cubic yttrium oxide, Y vacancy complexed with a H interstitial defect (V(Y)–H(i)), charge -1, spin 1/2, on the Y site with 6 O at a mean 2.28 Å, about C1 symmetry, nucleus: Y with 6 O at 2.21 to 2.35 Å, 2.34 Å from the atom with the most spin by r2SCAN on HSE06 geometries (remark: this charge is never the stable one; the isotropic part lacks core polarization) → isotropic hyperfine constant a of yttrium-89 6.80 MHz, anisotropic ⁸⁹Y hyperfine parameter b (A∥ = a + 2b) 0.18 MHz